Ba3Pd3Zn3Ga2Si (Cm, monoclinic) / DFT-LDA (remark: doubtful: it includes the strain energy of another functional's geometry) / mixing energy relative to BaPdZnGa and BaPdZnSi in the R3m structure: 3.218 meV per atom